With r2SCAN+rVV10//rev-vdW-DF2, we obtain for the reaction Ru(cymene)(chd)* + O* → Ru(cyclo[C(C(CH3)2)CHCHC(CH3)CHCH])(chd)* + OH* on Ru(0001) precovered with 7.5 O per nm² (1.59 nm² cell, chd: 1,3-cyclohexadiene, cymene: p-cymene) (remark: the same calculation in rev-vdW-DF2 missed its lab check on clean surfaces' barriers; includes a transfer of charge that depends on the cell, and is probably overstated) an activation barrier from the separately adsorbed reactants of 0.92 eV.
With r2SCAN+rVV10//rev-vdW-DF2, we obtain for *CH2CH(O)CCH + *O → *CHCCH(CH)O + *OH on Ir(100) (remark: the same calculation in rev-vdW-DF2 missed its lab check) an activation barrier from the separately adsorbed reactants of 1.10 eV.
Calculations on *NH3 + *F → *NH2 + *HF on Rh(100) with RPBE//rev-vdW-DF2 (remark: a lower minimum lies just before the saddle) yield an activation barrier from the separately adsorbed reactants of 0.68 eV.